Calculated properties

[r2SCAN] interstitial Ag in amorphous Zr₂Al₂O₇, ground-state site in each structural model, averaged over models (remark: not checked against measurements; a learned potential made the glass; charge or spin leaves the guest in some cells): transition level above valence band (+1/-1) = 3.35 eV
[r2SCAN+rVV10] otherwise clean Si(001)-2×1 at ε∥ = +1.5%, reaction SiH2Cl* → SiH2* + Cl* (decomposition of an adsorbed fragment; the group's Cl moves to a surface Si atom that is three or more bonds from its site, and its Si atom bonds to a surface Si atom that is two bonds from its site) at the two atoms of one dimer (Si-SiH2Cl and Si-Cl), 2.44 nm² supercell (remark: this method missed its lab check on barriers; a state with two lone dangling bonds may have a lower, spin-polarized form; the reference surface relaxed to a lower form): activation barrier = 0.67 eV, reverse barrier = 1.31 eV
[r2SCAN molecular dynamics] initially bare cubic TaN(100), then modified (added F: 10.4 per nm²), recoil ejection of F from the surface, PKA: outermost F with 1 F–Ta bond to the surface, E_PKA = 6.123 eV, direction: outward normal, cell: 0.77 nm², temperature: 0 K, one trajectory: gain in potential energy (at 7.21 fs) = 1.75 eV, gain in potential energy (at 16.39 fs) = 3.62 eV, gain in potential energy (at 28.96 fs) = 4.69 eV, gain in potential energy (at 42.3 fs) = 5.04 eV, gain in potential energy (at 59.14 fs) = 5.26 eV
[HSE06] ordinary Si-Si bond with an additional hydrogen atom close to the interface between SiO₂ and fully relaxed Si₀.₂₅Ge₀.₇₅(001), 0.7 Å from interface 2 on the Si₀.₂₅Ge₀.₇₅ side (remark: one site in one model; the passivant doesn't stay bonded at the defect; the defect moves or rebonds away from this site; its rebonding leaves an atom further out short of a bond; not checked against measurements): binding energy (positive if bound) relative to a free H atom (Fermi level at mid-gap of Si0.25Ge0.75) = 1.27 eV, binding energy (positive if bound) relative to a free H atom (Fermi level at the CBM of Si0.25Ge0.75) = 1.69 eV
[r2SCAN] hexagonal gallium mononitride, complex of a F interstitial and B substituting for Ga (Fᵢ–B_{Ga}), charge 0, C1 but nearly Cs symmetry, atom: the defect's B, with 1 F and 3 N as neighbours: single-atom (Einstein) wavenumber (stiffest axis, with all other atoms held) = 954 cm-1, single-atom (Einstein) wavenumber (middle axis, with all other atoms held) = 650 cm-1, single-atom (Einstein) wavenumber (softest axis, with all other atoms held) = 632 cm-1
[r2SCAN] amorphous In₂O₃, O atom (bonded to 4 In; 2.46 Å from the defect) at an O vacancy holding two H (charge 0; as two H on metals; the missing O was bonded to 4 In; nearest metals In at 2.1 Å, In at 2.2 Å, In at 2.4 Å, In at 2.9 Å and In at 3.9 Å) (remark: such values missed their lab check; a learned potential made the glass): quadrupole coupling C_Q of ¹⁷O = 1.85 MHz, field-gradient asymmetry η = 0.61
[rev-vdW-DF2] the reaction Si2H6* → SiH3SiH2* + H* on Mo(110) precovered with 7.1 F per nm², 1.12 nm² cell (remark: this method missed its lab check on clean surfaces' barriers; the layer rearranges into a higher form than its reference, and a lower one may exist; an adsorbate has partly split; an adsorbed state may be short-lived; it may split as it lands): activation barrier from the adsorbed reactant = 0.16 eV
[r2SCAN] Si on C's site near the interface of nitrided SiO2 on the polar faces of 4H-SiC, 3.1 Å into the 4H-SiC from interface 2, the C face, (000-1), of 4H-SiC against nitrided SiO2, at a site bonded to 4 Si (remark: one site in one model; not converged with the cell's size; a broken-symmetry spin state; the same calculation in HSE06 missed its lab check): effective correlation energy U (charge +1) = 0.32 eV
[DD-PBE0] interstitial O in non-crystalline Ga-Zn oxide of metal ratio Ga:Zn = 1:2, Fermi level at the conduction band edge, relative to ½O₂ (remark: a learned potential made the glass; not checked against measurements, and a related check on crystals missed): standard deviation over sites of the formation energy (charge 0) = 0.30 eV, standard deviation over sites of the formation energy (charge -2) = 0.27 eV
[ωB97X-D3(BJ)] Rh(acac) + SiHCl₃ → RhH(SiCl₃)(acac) (oxidative addition, gas phase), acac: acetylacetonate: Si-H distance (reacting bond in the second reactant) = 1.47 Å, Si-H Mayer bond order (reacting bond in the second reactant) = 0.94, Hirshfeld charge on the Si in the second reactant = 0.35 e
[r2SCAN] amorphous Ga-Zn oxide (Ga:Zn = 5:1), O atom (neighbours Ga at 1.82 Å (which has 4 O), Zn at 1.90 Å (4 O), Zn at 1.92 Å (4 O); 2.69 Å from the defect) at an O vacancy holding two H (charge +1; as two H on metals; the missing O was bonded to 2 Ga and 1 Zn; nearest metals Ga at 1.8 Å, Ga at 2.2 Å, Zn at 2.3 Å, Ga at 2.9 Å and Ga at 3.2 Å) (remark: a learned potential made the glass; the structure isn't a minimum in HSE06; this form is never the stable one in HSE06): isotropic ¹⁷O hyperfine coupling = -20.2 MHz, principal ¹⁷O hyperfine value (smallest in size) = -9.1 MHz, principal ¹⁷O hyperfine value (middle in size) = -9.3 MHz, principal ¹⁷O hyperfine value (largest in size) = -42.3 MHz
[r2SCAN + T-matrix and Boltzmann transport] beta-gallium sesquioxide, Rh substituting for Ga (RhGa), octahedral Ga position, charge q = 0, defect density 1e20 cm⁻³ (remark: this method missed its lab check): mean phonon-defect scattering rate (1.5 THz) = 0.46 ns⁻¹, mean phonon-defect scattering rate (2 THz) = 1.5 ns⁻¹, mean phonon-defect scattering rate (3 THz) = 5.6 ns⁻¹, mean phonon-defect scattering rate (4 THz) = 19 ns⁻¹, mean phonon-defect scattering rate (6 THz) = 28 ns⁻¹
[RPBE on rescaled r2SCAN geometries] molybdenum monophosphide (space group P6̄m2), freestanding 0.65-nm-thick (112̄0)-oriented thin film, 4 atomic planes, ordered array of 5.6 H adatoms per nm² on the upper surface, at 300 K, current flow in the [0001] direction (remark: not checked against measurements; functionals differ widely on its moments): ballistic conductance per width (Fermi level shifted by -0.2 eV) = 5.37 G₀/nm, ballistic conductance per width (Fermi level shifted by -0.1 eV) = 5.34 G₀/nm, ballistic conductance per width (Fermi level shifted by +0.1 eV) = 4.87 G₀/nm, ballistic conductance per width (Fermi level shifted by +0.2 eV) = 5.56 G₀/nm
[r2SCAN] Ga vacancy near the SiO₂ interface on both polar faces of Al₀.₂₅Ga₀.₇₅N, interface 1 (SiO₂ against metal-polar (0001) Al₀.₂₅Ga₀.₇₅N), 5.8 Å into Al₀.₂₅Ga₀.₇₅N, bonded to 4 N (remark: one site in one model; not converged with the cell's size; an unsure charge correction; the same calculation in HSE06 missed its lab check): effective correlation energy U (charge -2) = 0.45 eV
[r2SCAN+rVV10 on r2SCAN geometries] amorphous SiO₂ slab bearing 1.4 free OH groups per square nanometer, one impact of a neutral 5 eV F atom, incident along the normal, aimed at a point 0.1 Å from the highest Si atom, on a line that passes 1.28 Å from O at the top and 1.96 Å from H 0.1 Å above the top, slab at 0 K, at the moment of the greatest force on the projectile (remark: not checked against measurements; one trajectory, not a mean; a learned potential made the glass): potential energy (relative to the slab at rest and the projectile far away) = 1.81 eV
[DD-r2SCAN + one-dimensional multiphonon theory with HSE06 coupling] boron nitride (space group F4̄3m), vanadium substituting for B, spin magnetic moments of 0 and 1 μB in charge states +2 and +1, respectively (remark: depends on where the coupling is taken; such values missed their lab check badly, and real capture can be far faster): direct multiphonon capture cross-section at 300 K (hole capture at charge +1) = 2.6e-23 cm²